Calculated properties

triclinic TlHSnF6 (P1), neutral F vacancy (site 6 of 6), 36-atom supercell, referenced to the pure elements; DFT-PBEsol; formation energy: 3.88 eV
triclinic Pb6S2Se3Te (P-1), neutral S vacancy, 36-atom supercell, referenced to the pure elements; hybrid DFT (HSE06) (remark: doubtful: it includes the strain energy of another functional's geometry); formation energy: 2.25 eV
tetragonal BaPdCuSb2 (P4/nmm), neutral Cu-on-Sb antisite defect (5-fold site), 30-atom supercell, referenced to the pure elements; DFT-PBEsol; formation energy: 2.32 eV
hexagonal Sr2CuZn2Sb3 (P63/mmc), neutral Cu-on-Zn antisite defect, 48-atom supercell, referenced to the pure elements; DFT-PBEsol (remark: doubtful); formation energy: 0.42 eV
α-SrGeP2O8, neutral P vacancy, 48-atom supercell, referenced to the pure elements; r2SCAN+D3(BJ); formation energy: 12.85 eV
triclinic Ba2AuN2 (P-1), neutral Ba vacancy, 30-atom supercell, referenced to the pure elements; DFT-PBEsol; formation energy: 2.69 eV
Cd4Hg2Se5Te (Cm), neutral Te-on-Se antisite (site 5 of 5), 36-atom cell, from the pure elements; DFT (r2SCAN); formation energy: 0.38 eV
cubic YRuIn3 (Pm-3m), neutral Ru-on-In antisite defect (14-fold site), 30-atom supercell, referenced to the pure elements; DFT (r2SCAN) (remark: doubtful); formation energy: 1.56 eV
CuCdAlS3 (Cm), neutral Cd-on-Al antisite, 36-atom cell, from the pure elements; DFT-PBEsol; formation energy: 1.71 eV
tetragonal Ti5MoCu2 (I4/mmm), neutral Ti vacancy (next to 4 Cu, 2 Mo and 8 Ti), 32-atom supercell, referenced to the pure elements; DFT-PBEsol; formation energy: 2.04 eV
RuAgO4 (C2/c), neutral He interstitial, 24-atom cell, from the pure elements; hybrid DFT (HSE06) (remark: doubtful: it includes the strain energy of another functional's geometry); formation energy: 1.03 eV
monoclinic GaAl7N7As (Pm), neutral Al vacancy (site 1 of 7), 32-atom supercell, referenced to the pure elements; PET-OMat-S (machine-learned potential); formation energy: 6.57 eV